Formula, Space group, System, Method, Remark, ΔE_f [eV]
Pb2Ti4O9F2, C2/m, "neutral Pb interstitial, 34-atom cell, from the pure elements", OFR2, doubtful: it includes the strain energy of another functional's geometry, 4.75
quadruple perovskite CaCu3Mn4O12, Im-3, "neutral O vacancy, 40-atom cell, from the pure elements", GGA-PBEsol, doubtful, 3.06
tetragonal InSb2O4Br, P4/mmm, "neutral H in an interstitial position (H_i), relative to the pure elements, supercell of 32 atoms", DFT-LDA, doubtful: it includes the strain energy of another functional's geometry, 1.18
cubic Ti3TaN, Pm-3m, "neutral Ti vacancy defect (v_Ti), relative to the pure elements, supercell of 40 atoms", GAM, doubtful: it includes the strain energy of another functional's geometry, 5.00
monoclinic CdZn6O7, C2, "neutral O vacancy defect (v_O) (site 3 of 4), relative to the pure elements, supercell of 28 atoms", SevenNet-0+D3(BJ) (machine-learned potential), -, 4.52
tetragonal Ir3PtAl4, P4/mmm, "neutral Ir vacancy defect (v_Ir) (next to 8 Al, 5 Ir and 1 Pt), relative to the pure elements, supercell of 32 atoms", HSE, doubtful: it includes the strain energy of another functional's geometry, 2.41
orthorhombic La5Ru2Sn, Fmmm, "neutral O in an interstitial position (O_i), relative to the pure elements, supercell of 32 atoms", GGA-PBEsol, -, -5.18
B1 YSe, -, "neutral Y vacancy defect (v_Y), Se-rich case, periodic cell with 32 atoms", r²SCAN, -, -3.58
rhombohedral Mn2Cr3FeO8, R-3m, "neutral O vacancy defect (v_O) (next to 3 Cr and 1 Mn), relative to the pure elements, supercell of 28 atoms", GGA-PBEsol, doubtful, 4.86
BaRhO6I, P312, "neutral H interstitial, 27-atom cell, from the pure elements", DFT-LDA, -, -1.06
orthorhombic HfGeSi2O8, Immm, "neutral O vacancy defect (v_O) (next to 2 Si), relative to the pure elements, supercell of 36 atoms", TM, doubtful: it includes the strain energy of another functional's geometry, 6.18
monoclinic SrAg4In8, C2/m, "neutral H in an interstitial position (H_i), relative to the pure elements, supercell of 26 atoms", vdW-DF3-opt1, doubtful: it includes the strain energy of another functional's geometry, 0.62